DFT results

Compound & Symmetry & Functional & Atomic volume [A^3/atom] \\
\hline
HfSnS2Te2 & P2/m & rev-vdW-DF2 & 27.2 \\